Relaxed structures from a DFT study of Ta on Al's site in GaAlSb2 (P-4m2)

They can include metastable forms and reference structures, such as a clean host or a free molecule. Learned potentials proposed many of the starting structures, and made any amorphous part.

A periodic cell (Al11Ga12Sb24Ta, charge -1, net moment 3 μB), relaxed in DD-RSH-CAM:
48
Lattice="-4.3383 -8.6766 -6.1288 4.3383 -8.6766 6.1288 -8.6766 4.3383 6.1288" pbc="T T T"
Ta -2.278 -6.51 -3.184
Al -6.577 -6.515 -3.056
Sb -2.19 -12.996 -1.563
Sb -6.49 -8.671 -1.517
Sb -2.118 -8.642 -1.51
Sb -6.496 -4.35 -1.536
Sb -2.134 -4.371 -1.519
Ga -4.343 -13.013 0.007
Ga -0.027 -12.988 -0.033
Ga -8.677 -8.669 0
Ga -4.297 -8.685 0.008
Ga 0.009 -8.706 0.038
Ga -8.651 -4.33 0.011
Ga -4.304 -4.314 -0.001
Ga -0.005 -4.295 0.031
Sb -0.189 -15.18 1.435
Sb -8.662 -6.508 1.541
Sb -4.332 -6.496 1.525
Sb 0.022 -6.499 1.518
Sb -4.354 -10.854 1.55
Sb -0.001 -10.881 1.559
Sb -8.605 -2.175 1.561
Sb -4.293 -2.159 1.555
Sb 0.042 -2.125 1.555
Al -2.149 -6.494 3.044
Al -6.521 -10.855 3.079
Al -2.178 -10.857 3.074
Al 2.16 -10.891 3.084
Al -10.82 -6.461 3.092
Al -6.489 -6.504 3.072
Al 2.164 -6.505 3.068
Al -6.459 -2.159 3.079
Al -2.128 -2.149 3.075
Sb -6.502 -13.022 4.605
Sb -6.504 -8.678 4.596
Sb -2.155 -8.663 4.569
Sb 2.152 -8.694 4.563
Sb -6.51 -4.334 4.598
Sb -2.168 -4.333 4.588
Sb -6.521 0.004 4.607
Ga -4.312 -8.707 6.125
Ga 0.001 -8.683 6.133
Ga 4.315 -8.693 6.097
Ga -4.341 -4.349 6.13
Sb -4.363 -6.526 7.653
Sb -0.057 -6.511 7.659
Sb -4.343 -2.17 7.657
Al -2.209 -6.511 9.201
